Calculated properties

We ran SOGGA on tetragonal Pt$_{8}$Cu [I4/mmm, #139] and found that its ΔE$_{f}$ is -0.04 eV atom⁻¹.

When triclinic C$_{8}$H$_{9}$NOS [P$\bar{1}$, #2] (at 4.5 GPa) is calculated with r2SCAN+D3(BJ), the harmonic mean of the directional hole effective masses is 1.810 m_e.

We ran PBEsol on orthorhombic Ti$_{3}$TaNb$_{2}$GeSi$_{2}$ [Imm2, #44] and found that its ΔE$_{f}$ is -0.67 eV atom⁻¹.

We ran HSE06+D3 on In2AlTeSe2 [Cm] (-3% biaxial strain in the (001) plane, other dimensions held) and found that its theoretical E$_{g}$^dir is 2.040 eV, its E$_{strain}$ is 16.34 meV atom⁻¹ and its average in-plane stress (tensile positive) is -3.007 GPa.

We ran PBEsol on monoclinic AuSnBi [C2, #5] and found that its V/N is 26.3 Å³ per atom.

We ran r²SCAN on Ca3Ga4Si2 [C2/m] (+1% uniaxial strain along [100]) and found that its maximum first-shell Ga–neighbour separation r$_{max}$ is 2.415 angstrom and its mean transverse normal strain is -0.174 %.

When orthorhombic Li$_{2}$MgBr$_{4}$ [Cmmm, #65] (+1.6% uniaxial strain along [010], other dimensions held) is calculated with LDA, the E$_{strain}$ is 0.696 meV atom⁻¹ and the axial stress under uniaxial loading (tensile positive) is 0.710 GPa.

When Mn2RuC6As6 [P-31m] is calculated with PBEsol (remark: not the ground state), the ρ is 4.092 g/cm³, the mean nearest-neighbour (NN) spacing is 1.879 angstrom, the lattice parameter a is 7.244 angstrom, the cell parameter along the c axis is 6.542 angstrom and the average first-shell bond length around the As site is 1.746 angstrom.